Calculated properties

F₂STh (Pmmn); DFT (r2SCAN); energy above the hull (EAH) 0.0 meV per atom; E_coh 6.33 eV per atom; crystal density 7.71 g cm⁻³; E_form (SOC) -3.664 eV per atom